First-principles data

Calculations on a (0 1 0)-oriented surface of Au1 Ga1 S2 [Cc, monoclinic] (12.6 Å slab) with EV93 yield an electron affinity of 3.44 eV.
With HISS, we obtain for the (110) surface of FeCoPt4Ni4 [P4mm] (7.5 Å film) (remark: doubtful: it includes the strain energy of another functional's geometry) an E_surf of 1.72 J m⁻².
Calculations on Au1 Ba1 Sb1 Se3 [P2₁/m, monoclinic] with OFR2 yield an average DOS within approximately ±0.4 eV of the Fermi level of 0.109 states/eV per atom.
Calculations on a (10-10)-oriented surface of Ge2 Pd1 Y3 Zn3 [P-62m, hexagonal] (17.8 Å slab) with hybrid DFT (HSE06) yield a vacuum work function of 3.04 eV.
With DFT (r2SCAN), we obtain for the (010) surface of Sr2IrAuIn4 [Amm2] (11.2 Å film) a ⟨dNN⟩ of 2.853 Å, a geometric slab thickness excluding atomic radii of 9.266 Å and a min. internuclear distance of 2.693 Å.
With rev-vdW-DF2, we obtain for a Ti_Ta center (next to 4 As and 2 P) in As1 Nb3 P5 Ta3 [P1, triclinic] (1 in every 12 substituted) (remark: doubtful: it includes the strain energy of another functional's geometry) an energy of substitution of -0.51 eV.
Calculations on a (0 0 1)-oriented surface of ordered Sn₀.₅Ge₀.₅O₂ [Pmmm, orthorhombic] (9.8 Å slab) with DFT (LDA) yield an ionization potential of 6.89 eV.
Calculations on a Cl_Se center in Cd2 S2 Se1 Sn1 [P3m1, trigonal] (1 in every 4 substituted) with optPBE-vdW (remark: doubtful: it includes the strain energy of another functional's geometry) yield an energy of substitution of -0.56 eV.
Calculations on a (0 0 1)-oriented surface of Cl3 Tl1 Zn1 [C2/m, monoclinic] (19.4 Å slab) with vdW-DF3-opt1 (remark: doubtful: the cell may not be fully relaxed) yield an ionization potential of 7.20 eV.
Calculations on a (0 1 0)-oriented surface of Au4 Ge1 Zn1 [Fddd, orthorhombic] (8.9 Å slab) with HSEsol yield a vacuum work function of 5.01 eV.
Calculations on Sc3PdGa5 [P-62m] with DFT (r2SCAN) yield a unit cell dimension a of 6.622 Å and a c-axis lattice parameter of 4.113 Å.
With DFT (LDA), we obtain for an As_S center (site 1 of 2) in Ga1 H1 S1 [P1, triclinic] (1 in every 8 substituted) (remark: doubtful: the moment doesn't fit the electron count, so bands are partly filled on this k-mesh) a total magnetic moment per cell of 0.885 μ_B and a largest single-site spin moment (m_max) of 0.162 μ_B.
With r2SCAN+SOC, we obtain for Pb substituting for Ag in PtAgCu5Al [R3m] (1 in 4) an average DOS within approximately ±0.4 eV of the Fermi level of 0.320 states/eV per atom.
Calculations on an As_Sn center (2-fold site) in Ca1 O4 Sn2 [Imma, orthorhombic] (doped with 25% arsenic) with DD-r2SCANH yield a computed largest spacing between adjacent energy levels near the Fermi level of 2.474 eV, a computed energy gap between occupied and unoccupied states of 2.474 eV, a total magnetic moment per cell of 1 μ_B and a largest single-site spin moment (m_max) of 0.201 μ_B.
Calculations on Fe1 Hf2 In1 [P4/mmm, tetragonal] with HISS yield a computed band-gap energy of 0.00 eV.
With DFT-PBEsol, we obtain for ordered MgTe₀.₅S₀.₅ [Cm, monoclinic] a me* of 0.24 m0.
With PET-OMat-S (machine-learned potential), we obtain for a neutral V_Ni center (site 2 of 4) in Co1 Ni9 Pd2 [P4/mmm, tetragonal] (vs. pure elements, 48 atoms/cell) a formation energy of 1.21 eV.
With DFT (r2SCAN), we obtain for a Ni_Cu center in Cu1 Rh2 Si1 [Fm-3m, cubic] (1 in every 8 substituted) a unit cell dimension a of 5.839 Å, an average nearest-neighbor distance at the 8-coordinate dopant site of 2.507 Å and a change in average atomic volume of -0.042 %.
Calculations on a Sb_Si center in Al3 Si1 Sr1 [I4mm, tetragonal] (1 in every 5 substituted) with MS-PBEl yield an average DOS within approximately ±0.4 eV of the Fermi level of 0.390 states/eV per atom.
Calculations on Ca1 Cl4 Mn1 [P2/m, monoclinic] with DFT (LDA) (remark: doubtful) yield a me* of 1.92 m0.
Calculations on a Br_Se center in In1 Pd5 Se1 [P4/mmm, tetragonal] (1 in every 4 substituted) with r2SCAN+SOC (remark: doubtful: it includes the strain energy of another functional's geometry) yield an energy of substitution of 1.54 eV.
Calculations on a (1 0 0)-oriented surface of Ag1 Ba1 Ge2 Mg1 [I-4m2, tetragonal] (6.8 Å slab) with HISS+SOC yield a computed band-gap energy of 0.00 eV.
Calculations on Ac2 H4 S2 Sr1 [I4/mmm, tetragonal] with OFR2 (remark: doubtful: it includes the strain energy of another functional's geometry) yield a formation enthalpy of -1.36 eV/atom.
With hybrid DFT (HSE06), we obtain for the (001) surface of ScPtGe [Pnma] (3.7 Å film) a vacuum work function of 3.13 eV.